Task: estimate the r2SCAN+rVV10 result for Ta3Se (space group P42/nbc).
Answer: volumetric mass density 15.17 g/cm^3, formation energy with respect to competing phases 224 meV atom⁻¹, E_coh per atom 7.12 eV atom⁻¹ and total DOS at the Fermi energy 0.47 per eV per atom

Q: What does HSE06 give for orthorhombic Ca7Cu8O16Zn (space group Pmm2)?
A: The volumetric mass density is 4.75 g/cm^3.

Q: What does PBEsol give for tetragonal C5F3Sc8 (space group P-4m2)?
A: The volumetric mass density is 3.99 g/cm^3, the formation energy with respect to competing phases is 48 meV atom⁻¹ and the total DOS at the Fermi energy is 0.20 per eV per atom.

Task: estimate the r2SCAN result for TaSi4N7 (space group F-43m).
Answer: volumetric mass density 4.79 g/cm^3, formation energy with respect to competing phases 191 meV atom⁻¹ and E_coh per atom 6.09 eV atom⁻¹

Task: estimate the r2SCAN+rVV10 result for orthorhombic F32GeMg3Zn12 (space group Cmmm).
Answer: volumetric mass density 4.62 g/cm^3, formation energy with respect to competing phases 28 meV atom⁻¹ and E_coh per atom 3.99 eV atom⁻¹

Q: What does r2SCAN give for Cs2KYH6 (space group P4/mmm)?
A: The volumetric mass density is 3.29 g/cm^3, the formation energy with respect to competing phases is 114 meV atom⁻¹ and the E_coh per atom is 2.37 eV atom⁻¹.

Q: What does r2SCAN+U give for tetragonal MoO4Pt (space group P4/n)?
A: The volumetric mass density is 6.03 g/cm^3.

Task: estimate the r2SCAN result for monoclinic Cu6GeS9Si2 (space group Cc).
Answer: volumetric mass density 4.16 g/cm^3, formation energy with respect to competing phases 16 meV atom⁻¹ and E_coh per atom 4.00 eV atom⁻¹

Q: What does r2SCAN give for tetragonal BaO4 (space group I41/amd)?
A: The volumetric mass density is 1.67 g/cm^3, the formation energy with respect to competing phases is 142 meV atom⁻¹ and the E_coh per atom is 3.80 eV atom⁻¹.

Q: What does r2SCAN give for tetragonal Ge3O12Sn4Ti (space group I-42d)?
A: The volumetric mass density is 4.75 g/cm^3, the formation energy with respect to competing phases is 154 meV atom⁻¹ and the E_coh per atom is 4.91 eV atom⁻¹.